r2SCAN+rVV10 predicts that the GeSb$_{3}$Te$_{6}$(20-3) surface in P2$_{1}$/m, #11 has a surface energy of 0.2 J/m2.
r²SCAN gives the LiMgIn(001) surface in Cmcm, #63 a surface energy of 0.7 J/m2.
r²SCAN gives the Al$_{5}$As$_{3}$Se$_{3}$(100) surface in Pmm2, #25 a surface energy of 0.7 J/m2.
r²SCAN predicts that the Ca$_{2}$PtO$_{4}$(110) surface in Cmmm, #65 has a surface energy of 1.1 J/m2.
r²SCAN gives the LiSc$_{3}$Rh$_{4}$(10-10) surface in R-3m, #166 a surface energy of 1.9 J/m2.
r²SCAN gives the Zn$_{3}$BeSe$_{4}$(102) surface in I-42m, #121 a surface energy of 0.4 J/m2.
r²SCAN predicts that the (001) surface of Mn2Rh in Cmcm has a surface energy of 2.0 J/m2.
r²SCAN gives the Ti$_{5}$In$_{4}$Al(105) surface in P4/mmm, #123 a surface energy of 1.2 J/m2.
r²SCAN predicts that the BaGdCl$_{5}$(111) surface in C2/c, #15 has a surface energy of 0.2 J/m2.
r²SCAN predicts that the VPtAl(10-13) surface in P6$_{3}$/mmc, #194 has a surface energy of 1.7 J/m2.
PBEsol gives the CuGe$_{2}$As$_{3}$(100) surface in Cc, #9 a surface energy of 0.7 J/m2.
r²SCAN gives the double perovskite Ba$_{2}$CaTeO$_{6}$(111) surface a surface energy of 1.2 J/m2.